Computed values

Compound  System  Method  Remark  Result
AlHI2/γ-TiAl(110) (Al-terminated)  -  detailed balance with unit sticking on r²SCAN+rVV10//rev-vdW-DF2  the same calculation in rev-vdW-DF2 missed its lab check on binding energies; the slab's lower magnetic state isn't used  log10(k_des/s⁻¹) at 200 °C -8.2; log10(k_des/s⁻¹) at 300 °C -3.7; log10(k_des/s⁻¹) at 400 °C -0.6
step in which adsorbed N2H4 and adsorbed I react to give adsorbed NH2NH and adsorbed HI on Mo(110)  -  RPBE//rev-vdW-DF2  not checked against measurements  reaction energy for separately adsorbed reactants and products 1.25 eV
non-crystalline In–Ga–Zn oxide with [In]:[Ga]:[Zn] = 1:2:1  Ga atom (neighbours O at 1.85, 1.85 and 1.86 Å; nearest metal Zn at 3.05 Å; 1.82 Å from the defect) with the most spin in its sphere at an O vacancy (charge +1; the missing O was bonded to 1 In, 2 Ga and 1 Zn; nearest metals Ga at 1.8 Å, Zn at 2.3 Å, Ga at 2.4 Å, In at 2.5 Å and Ga at 3.6 Å)  r2SCAN  not checked against measurements; a learned potential made the glass; this method's Ga and In couplings were 30 to 70% too small in two measured radicals; the isotropic part lacks core polarization; this form is never the stable one in HSE06  Ga-69 isotropic HFCC 2053 MHz; ⁶⁹Ga principal hyperfine coupling (smallest in magnitude) 1983 MHz; ⁶⁹Ga hyperfine coupling Ayy (intermediate-magnitude principal value) 1983 MHz; largest-magnitude principal value of the ⁶⁹Ga hyperfine tensor 2192 MHz
Ti(CH3CH(CH3)OH)(NH) adsorbed on the N/Ti-terminated TiN(100) surface  -  rev-vdW-DF2  this method missed its lab check  ΔEf (vs. Ti(s), CH4(g), H2O(g), NH3(g), H2(g)) 1.29 eV
gas-phase ion-pair formation e⁻ + RhCp(NCMe) → Rh(NCMe)⁺ (rearranged) + Cp⁻ + e⁻  NCMe: acetonitrile  r²SCAN-D4//ωB97X-D3(BJ)  not checked against measurements  0 K thermochemical threshold energy 7.87 eV
non-crystalline TiO2 with 4.1 surface OH groups per square nanometer  (cyclopentadienyl)tris(dimethylamido)hafnium adsorbed, cell footprint 1.46 nm²  r²SCAN+rVV10  one patch of a glass that a learned potential made; the adsorbed molecule has a nearly broken bond  d(N_ads–Ti_surf), shortest 2.02 Å; d(Hf_ads–O_surf), shortest 2.25 Å; percentage elongation of the most stretched Hf-N bond of the adsorbate 24 %; q_Bader of the adsorbed molecule 0.33 e
Si(nPr)(OMe)3 adsorbed on hydroxylated monoclinic ZrO2(-111), with 4.5 bridging OH per nm²  adsorbed without dissociation, 0.75/nm²  rev-vdW-DF2//r²SCAN+rVV10  not checked against measurements; a bond of the surface opens  E_ads (negative for stable adsorption) -1.87 eV
(110) surface of MgF2  reaction Mg* + pyridine(g) → Mg(py)* (py = pyridine) at a top Mg atom (originally bonded to 5 F), simulation cell with a 1.58 nm² cross-section parallel to the surface  r²SCAN+rVV10  not checked against measurements  reaction energy of the ligand's uptake -1.52 eV